Calculations on a Zn atom (bonded to 4 O; 2.99 Å from the defect) at an O vacancy (charge +2; the missing O was bonded to 1 Ga and 2 Zn; nearest metals Zn at 2.4 Å, Ga at 2.4 Å, Zn at 3.0 Å, Zn at 3.2 Å and Zn at 3.5 Å) in gallium zinc oxide (amorphous, 1 Ga per 2 Zn) with HSE06 on r2SCAN geometries (remark: such values missed their lab check; a learned potential made the glass) yield a C_Q(⁶⁷Zn) of 35.2 MHz.
Calculations on GeO$_{2}$(110) (rutile, initially clean) following 1:2 O-to-Cl exchange of 1.9 O/nm² (in-plane supercell area: 1.07 nm2) with rev-vdW-DF2//r2SCAN+rVV10 (remark: sensitive to the slab's thickness) yield a change in vacuum level on surface modification, aligned to the potential in the slab interior of 0.02 eV.